First-principles data

NH$_2$- and NH-covered beta-phase Si$_3$N$_4$(0001) (6.0 and 6.0 per nm², respectively), Ru atom (in C8H10O2Ru; bonded to 6 C, and to N of the surface) of the adsorbed product of the step Ru(dmbd)(CO)3 → Ru(dmbd)(CO)2* + CO (dmbd = 2,3-dimethylbutadiene), adsorbate coverage of 0.67 per nm²; r2SCAN+rVV10 (remark: the product may have lower forms); shortest bond length Ru-C 1.86 Å; longest bond length Ru-C 2.23 Å; bond length Ru-N (to the surface) 2.30 Å; height above the adsorbate-free surface's top heavy atom 2.2 Å